Computed values

compound & case & theory & remark & reaction energy to the adsorbed products, relative to the separated reactants [eV] & reaction energy from the separated reactants to the separated products [eV] \\
\hline
amorphous HfO2 surface bearing 6.7 OH groups per nm² & reaction O-H* + HfCp(NMe2)3 → O-Hf(C5H5)(NMe2)2* + HNMe2 (HfCp(NMe2)3 = (cyclopentadienyl)tris(dimethylamido)hafnium) at a full inhibitor layer of hexafluoroacetylacetone (enol) (bound by Hhfac + OH* → C5HO2F6* + H2O; 2.5 per nm²), less one molecule per cell,, surface cell area 1.19 nm² & HSE06-D3(BJ)//r2SCAN+rVV10 & not checked against measurements; one patch of a glass that a learned potential made; the reference layer relaxed to a lower form & -0.92 & -0.26 \\